Within optB88-vdW//r2SCAN+rVV10, the reaction [C4H9S]* + HfCp(NMe2)3 → NMe2* + [C4H9S]Hf(C5H5)(NMe2)2 (HfCp(NMe2)3 = (cyclopentadienyl)tris(dimethylamido)hafnium) at a full inhibitor layer of butanethiol (bound by BuSH + OH* → C4H9S* + H2O; 3.3 per nm²) on amorphous HfO₂ with 6.7×10¹⁴ OH/cm² (1.19 nm² cell) (remark: not checked against measurements; from a constrained structure, not a true saddle; one patch of a glass that a learned potential made) is found to have a ΔETS (vs. separated reactants) of 0.31 eV and an activation energy Ea referenced to the adsorbed state of 1.39 eV. Within rev-vdW-DF2//r2SCAN+rVV10, the reaction MoCl5 → MoCl4* + Cl* at a full inhibitor layer of 1-octanethiol (bound by OctSH + OH* → C8H17S* + H2O; 4.5 per nm²) on amorphous Al₂O₃ with 7.2×10¹⁴ OH/cm² (1.11 nm² cell) (remark: not checked against measurements; from a constrained structure, not a true saddle; one patch of a glass that a learned potential made; the slab has a lower form) is found to have a ΔETS (vs. separated reactants) of 2.46 eV, an activation energy Ea referenced to the adsorbed state of 2.91 eV and an inhibitor-induced shift in transition-state energy (inhibited minus uninhibited surface, each at its best site) of 3.87 eV. Within optB88-vdW//r2SCAN+rVV10, the reaction O-H* + MoO2Cl2 → O-MoO2Cl* + HCl at a full inhibitor layer of (3-aminopropyl)triethoxysilane (bound by APTES + H* → SiC7H18NO2* + C2H6O; 1.4 per nm²) on amorphous SiO2 with 4.1 OH per nm² (1.45 nm² cell) (remark: not checked against measurements; an unconfirmed saddle; one patch of a glass that a learned potential made; the slab has a lower form) is found to have a ΔETS (vs. separated reactants) of 0.15 eV and an activation energy Ea referenced to the adsorbed state of 1.17 eV. Within r2SCAN+rVV10, the reaction Si-N + HF → Si-F + H-N of one molecule with one Si-N bond in amorphous Si₄₀O₄₀N₁₈C₁₀H₁₄ cell representing SiOCN with 11 at.% H (at one 1.73 Å bond picked for a low transition state, with the attacked Si bonded to 3 O and 1 N, and the leaving N to 1 H and 2 Si at angles of 116° and 116° to the bond) (remark: barely checked against measurements; the glass is a bond-switching model; probably about 0.2 eV too low, to judge by coupled cluster on molecules; the highest of 2 saddles) is found to have an energy of the transition state with respect to the separated reactants (free molecule and glass) of -0.15 eV and an activation barrier ΔE‡ referenced to the molecule's most stable precursor state at the bond of 0.68 eV. The reaction HfCp(NMe2)3 → C11H22HfN3* + H* (by C-H scission; HfCp(NMe2)3 = (cyclopentadienyl)tris(dimethylamido)hafnium) at a full inhibitor layer of isopropanol (bound by iPrOH → C3H7O* + ½ H2; 3.8 per nm²), less one molecule per cell, on bare Ru(0001) (1.57 nm² cell) was studied in r2SCAN+rVV10 (remark: not checked against measurements; an unconfirmed saddle; the inhibitors move aside, over an unknown barrier), where its ΔETS (vs. separated reactants) equals -0.85 eV, its activation energy Ea referenced to the adsorbed state equals 0.61 eV and its inhibitor-induced shift in transition-state energy (inhibited minus uninhibited surface, each at its best site) equals 2.20 eV. The reaction O-H* + Ru(tmm)(CO)3 → O-Ru(CO)3(tmm·H)* (Ru(tmm)(CO)3 = tricarbonyl(trimethylenemethane)ruthenium) at a full inhibitor layer of trimethoxy(propyl)silane (bound by Si(nPr)(OMe)3 + H* → SiC5H13O2* + CH4O; 2.3 per nm²) on m-ZrO₂(1̄11) hydroxylated with 4.5 bridging OH nm⁻² (1.33 nm² cell) was studied in optB88-vdW//r2SCAN+rVV10 (remark: not checked against measurements; from a constrained structure, not a true saddle), where its ΔETS (vs. separated reactants) equals 3.06 eV, its activation energy Ea referenced to the adsorbed state equals 3.64 eV and its inhibitor-induced shift in transition-state energy (inhibited minus uninhibited surface, each at its best site) equals 2.93 eV. Within rev-vdW-DF2//r2SCAN+rVV10, the reaction [C5H13O2Si]* + Mo(CO)6 → [C5H13O2Si]Mo(CO)5* + CO at a full inhibitor layer of trimethoxy(propyl)silane (bound by Si(nPr)(OMe)3 → SiC5H13O2* + CH2O* + ½ H2; 2.0 per nm²) on W (110), bare (1.48 nm² cell) (remark: not checked against measurements; an unconfirmed saddle) is found to have a ΔETS (vs. separated reactants) of 1.17 eV and an activation energy Ea referenced to the adsorbed state of 1.73 eV. The reaction Hf(NMe2)4 → C8H23HfN4* + H* (by C-H scission; Hf(NMe2)4 = tetrakis(dimethylamido)hafnium) at a full inhibitor layer of (dimethylamino)trimethylsilane (bound by SiMe3(NMe2) → SiC5H14N* + ½ H2; 2.0 per nm²) on Co (0001), bare (1.47 nm² cell) was studied in rev-vdW-DF2//r2SCAN+rVV10 (remark: not checked against measurements; an unconfirmed saddle; the inhibitors move aside, over an unknown barrier), where its ΔETS (vs. separated reactants) equals 0.28 eV and its activation energy Ea referenced to the adsorbed state equals 1.00 eV. The reaction O-H* + Hf(NMe2)4 → O-Hf(NMe2)3* + HNMe2 (Hf(NMe2)4 = tetrakis(dimethylamido)hafnium) at a full inhibitor layer of butylphosphonic acid (bound by BuPO3H2 + OH* → PC4H10O3* + H2O; 5.6 per nm²), less one molecule per cell, on Cu2O(100) with 5.6 bridging OH per nm² (a model of copper's native oxide) (1.43 nm² cell) was studied in rev-vdW-DF2//r2SCAN+rVV10 (remark: not checked against measurements; a surface atom is drawn up, over an unknown barrier; from a constrained structure, not a true saddle; the reference layer relaxed to a lower form), where its ΔETS (vs. separated reactants) equals 6.90 eV and its activation energy Ea referenced to the adsorbed state equals 7.53 eV. The reaction HfCp(NMe2)3 → Hf(C5H5)(NMe2)2* + NMe2* (HfCp(NMe2)3 = (cyclopentadienyl)tris(dimethylamido)hafnium) on amorphous TiO₂ with 4.1×10¹⁴ OH/cm² (1.46 nm² cell) was studied in rev-vdW-DF2//r2SCAN+rVV10 (remark: r2SCAN+rVV10 missed its lab check on barriers; a higher saddle may lie on the way; one patch of a glass that a learned potential made), where its ΔETS (vs. separated reactants) equals -1.39 eV. Within r2SCAN on r2SCAN+rVV10 geometries, the reaction Si-O + NH3 → Si-NH2 + H-O of one molecule with one Si-O bond in amorphous carbon-doped silicon oxide (SiCOH) with a methyl/Si molar ratio of unity (represented by Si₂₂C₂₂O₃₃H₆₆) (at one 1.65 Å bond picked for a low transition state and for a low product, with the attacked Si bonded to 3 O and 1 C, and the leaving O to 2 Si at an angle of 128° to the bond) (remark: barely checked against measurements; the glass is a bond-switching model; probably about 0.2 eV too low, to judge by coupled cluster on molecules) is found to have an energy of the transition state with respect to the separated reactants (free molecule and glass) of 1.12 eV and an activation barrier ΔE‡ referenced to the molecule's most stable precursor state at the bond of 1.17 eV. Within rev-vdW-DF2//r2SCAN+rVV10, the reaction Ru(chd)(CO)3 → C9H7O3Ru* + H* (by C-H scission, on the surface's metal atoms; Ru(chd)(CO)3 = tricarbonyl(1,3-cyclohexadiene)ruthenium) at a full inhibitor layer of butanethiol (bound by BuSH → C4H9S* + ½ H2; 5.6 per nm²), less one molecule per cell, on TiN(100) (clean surface) (1.78 nm² cell) (remark: not checked against measurements; from a constrained structure, not a true saddle; the reference layer relaxed to a lower form) is found to have a ΔETS (vs. separated reactants) of 2.88 eV, an activation energy Ea referenced to the adsorbed state of 3.31 eV and an inhibitor-induced shift in transition-state energy (inhibited minus uninhibited surface, each at its best site) of 2.73 eV.